Simulation summary

We ran r2SCAN+U on Ba2UO4 (Pbam) and found that its electron effective mass along c is 0.43 m_0, its m_e*[010] is 1.0 m_0 and its a-axis electron effective mass is 1.1 m_0.

We ran r2SCAN on LiAcRuH6 (P-6m2, hexagonal) and found that its in-plane electron effective mass m*_ab is 2.0 m_0 and its electron effective mass along c is 0.67 m_0.

We ran r2SCAN+rVV10 on HgReO4Cl (C2/m, monoclinic) and found that its electron mass in a direction 4° away from the perpendicular to the b–c plane is 1.8 m_0, its electron effective mass at 4° from the c axis is 2.5 m_0 and its m_e*[010] is 8.2 m_0.

When V9Se8 (P1, triclinic) is calculated with r2SCAN, the electron effective mass at 20° from the c axis is 5.7 m_0 and the electron effective mass m* along a direction tilted 21° from the reciprocal axis b* is 7.3 m_0.

When tin(II) sulfide (SnS) (P212121, orthorhombic) is calculated with r2SCAN+rVV10, the m_e*[010] is 0.33 m_0, the electron effective mass along c is 0.42 m_0 and the a-axis electron effective mass is 0.67 m_0. Measurements on SnS (Pnma) find an electron mass of 0.45 m_e (density-of-states, approximate).

We ran r2SCAN+rVV10 on C8H10N8O2 (P21/c, monoclinic) and found that its effective electron mass at 3° to the a direction is 3.2 m_0, its m_e*[010] is 13 m_0 and its electron effective mass at 3° from the normal to the ab plane is 15 m_0.

We ran r2SCAN on TbHoO2(CN2) (P3m1, trigonal) and found that its in-plane electron effective mass m*_ab is 0.61 m_0 and its electron effective mass along c is 1.3 m_0.

When Sc2SeO6 (P321, trigonal) is calculated with r2SCAN, the in-plane electron effective mass m*_ab is 0.90 m_0 and the electron effective mass along c is 1.4 m_0.

We ran r2SCAN on Sm3MgAlS7 (P63) and found that its in-plane electron effective mass m*_ab is 2.9 m_0 and its electron effective mass along c is 0.91 m_0.

We ran r2SCAN+rVV10 on C12H8BrClN2O4 (P-1, triclinic) and found that its electron effective mass at 23° from the c axis is 2.6 m_0, its effective electron mass along a direction 16° from [010] is 7.0 m_0 and its electron mass in a direction 14° away from the perpendicular to the b–c plane is 14 m_0.

When C17H15BrO2 (P21, monoclinic) is calculated with r2SCAN+rVV10, the a-axis electron effective mass is 3.4 m_0 and the m_e*[010] is 18 m_0.

We ran r2SCAN+U+rVV10 on K2MnVBr6 (P21/c, monoclinic) and found that its electron effective mass at 4° from the normal to the ab plane is 1.0 m_0, its m_e*[010] is 1.1 m_0 and its effective electron mass at 4° to the a direction is 1.3 m_0.

We ran r2SCAN on EuBiO2I (P21/m) and found that its m_e*[010] is 0.62 m_0, its electron m* at 12° relative to [10−1] is 0.76 m_0 and its electron m* at 9° relative to [101] is 3.9 m_0.

When K2AgCaBr5 (Cmc21, orthorhombic) is calculated with r2SCAN+rVV10, the a-axis electron effective mass is 0.32 m_0, the electron effective mass along c is 0.36 m_0 and the m_e*[010] is 0.47 m_0.

When Cs3Nb2Br9 (P63/mmc, hexagonal) is calculated with r2SCAN+rVV10, the in-plane electron effective mass m*_ab is 39 m_0 and the electron effective mass along c is 18 m_0.

We ran r2SCAN on BaZnGaF7 (P21/c) and found that its electron m* at 17° relative to [101] is 0.52 m_0, its m_e*[010] is 0.53 m_0 and its electron m* at 12° relative to [10−1] is 0.55 m_0.

We ran r2SCAN on Li2AgHgF6 (P1, triclinic) and found that its electron m* at 11° relative to [1−11] is 7.3 m_0 and its electron m* at 21° relative to [10−1] is 13 m_0.

We ran r2SCAN on LiMgAlF6 (P321, trigonal) and found that its in-plane electron effective mass m*_ab is 0.58 m_0 and its electron effective mass along c is 0.59 m_0.

When RbLuMnTe3 (Cmcm) is calculated with r2SCAN+rVV10, the a-axis electron effective mass is 1.3 m_0, the electron effective mass along c is 1.3 m_0 and the m_e*[010] is 7.3 m_0.

When C9H14N2O2 (P21) is calculated with r2SCAN+rVV10, the m_e*[010] is 2.8 m_0, the effective electron mass at 7° to the a direction is 3.2 m_0 and the electron effective mass at 7° from the normal to the ab plane is 11 m_0.

When C3H9ClOPdS (P21/c, monoclinic) is calculated with r2SCAN+rVV10, the electron m* at 2° relative to [101] is 5.7 m_0, the m_e*[010] is 12 m_0 and the electron m* at 13° relative to [10−1] is 15 m_0.

We ran r2SCAN+rVV10 on AlNSBr3 (P21/c, monoclinic) and found that its effective electron mass at 5° to the a direction is 7.8 m_0, its electron effective mass at 5° from the normal to the ab plane is 16 m_0 and its m_e*[010] is 30 m_0.

We ran r2SCAN on CeMg2H7 (P41212, tetragonal) and found that its in-plane electron effective mass m*_ab is 17 m_0 and its electron effective mass along c is 12 m_0.

When C5H3AgO3 (P21/c) is calculated with r2SCAN+rVV10, the effective electron mass at 3° to the a direction is 1.8 m_0, the electron effective mass at 3° from the normal to the ab plane is 4.4 m_0 and the m_e*[010] is 10 m_0.

When BaCa3S4 (P4/mmm) is calculated with r2SCAN+rVV10, the in-plane electron effective mass m*_ab is 0.33 m_0 and the electron effective mass along c is 1.8 m_0.

When Tl5NpO6 (C2/m, monoclinic) is calculated with r2SCAN, the electron effective mass at 13° from the normal to the ab plane is 46 m_0.

We ran r2SCAN on Na2Cd2O3 (P21/c, monoclinic) and found that its m_e*[010] is 0.21 m_0, its effective electron mass at 5° to the a direction is 0.26 m_0 and its electron effective mass at 5° from the normal to the ab plane is 0.29 m_0.

We ran r2SCAN+rVV10 on Rb3La2AcSe6 (C2/m, monoclinic) and found that its m_e*[010] is 0.60 m_0, its electron mass in a direction 9° away from the perpendicular to the b–c plane is 0.61 m_0 and its electron effective mass at 9° from the c axis is 0.68 m_0.

When RbSb(SO4)F2 (Pna21, orthorhombic) is calculated with r2SCAN, the electron effective mass along c is 1.4 m_0, the m_e*[010] is 10 m_0 and the a-axis electron effective mass is 18 m_0.

We ran r2SCAN on ordered BeSnAs0.5P1.5 (C2, monoclinic) and found that its electron effective mass at 2° from the c axis is 0.25 m_0, its m_e*[010] is 0.25 m_0 and its electron mass in a direction 2° away from the perpendicular to the b–c plane is 1.9 m_0.

We ran r2SCAN on Ni3V2Se8 (Pbam, orthorhombic) and found that its electron effective mass along c is 0.65 m_0, its a-axis electron effective mass is 2.1 m_0 and its m_e*[010] is 4.0 m_0.

When Ag2GaAsSe4 (I-4) is calculated with r2SCAN+rVV10, the in-plane electron effective mass m*_ab is 0.69 m_0 and the electron effective mass along c is 0.44 m_0.